Compound  Symmetry  System  Functional  Result
Cu2HgGeS3Se  Cm  In substitutional on Hg (In(Hg)), 1 out of 4  r2SCAN+D3(BJ)-ATM  calculated HOMO-LUMO energy gap ΔE_HL 0.000 eV
In6AlAs4Sb3  R3m  neutral vacancy on the Sb sublattice (V(Sb)) (next to 1 Al and 3 In), cell size N_atoms = 42  HSE06  calculated HOMO-LUMO energy gap ΔE_HL 0.000 eV
In8Te3Se4S  P3m1  P substituting for Se (site 3 of 4), 1 in 12  HSE06+D3(BJ)  calculated HOMO-LUMO energy gap ΔE_HL 0.000 eV; largest local spin magnetic moment μ_spin 0.204 Bohr magnetons
RbNaMg2P2  P4mm  neutral vacancy on the P sublattice (V(P)) (site 1 of 2), cell size N_atoms = 24  DD-RSH-CAM  calculated HOMO-LUMO energy gap ΔE_HL 0.000 eV
TiSn2S6  -  vanadium substitutional on Sn in a sheet, with 25% vanadium  r2SCAN  calculated HOMO-LUMO energy gap ΔE_HL 0.165 eV
Pb8S5Se3  Cm  Sb substitutional on Se (Sb(Se)) (site 3 of 3), with 16.7% antimony  PBE0  calculated HOMO-LUMO energy gap ΔE_HL 0.000 eV
Ba5Pd2Sn  Fmmm  Sr substitutional on Ba (Sr(Ba)) (site 3 of 3), 1 out of 20  MS1  calculated HOMO-LUMO energy gap ΔE_HL 0.000 eV
AgIn5S4Se4  P-42m  neutral vacancy on the In sublattice (V(In)) (next to 4 S), cell size N_atoms = 28  HSE06  calculated HOMO-LUMO energy gap ΔE_HL 0.000 eV